DFT results

orthorhombic Al$_3$Pt$_2$Hf (space group #26); r2SCAN meta-GGA; interband ε2 (0.5 eV): 68; interband ε2 (0.75 eV): 61; interband ε2 (1 eV): 49; interband ε2 (1.25 eV): 38; interband ε2 (1.5 eV): 31; interband ε2 (2 eV): 23